[r²SCAN+rVV10] clean AlSb(110) surface, neutral Zn atom on Al's site, A = 1.61 nm² per surface cell: mean length of the Zn atom's bonds to the host (in the top atomic layer) = 2.61 Å, mean length of the Zn atom's bonds to the host (in the second atomic layer) = 2.67 Å, mean length of the Zn atom's bonds to the host (in the third atomic layer) = 2.63 Å, mean length of the Zn atom's bonds to the host (in the fourth atomic layer) = 2.63 Å, mean length of the Zn atom's bonds to the host (in the sixth atomic layer) = 2.63 Å